Simulation summary

[r2SCAN+rVV10] Mg4CoPt3Sb4 [P-43m] (remark: doubtful: it includes the strain energy of another functional's geometry): ΔE_mix vs. F-43m MgCoSb and F-43m MgPtSb = -11.74 meV/atom
[r2SCAN-L] Mg2CoPtSb2 [P-4m2] (remark: doubtful): ΔE_mix vs. F-43m MgCoSb and F-43m MgPtSb = -11.53 meV/atom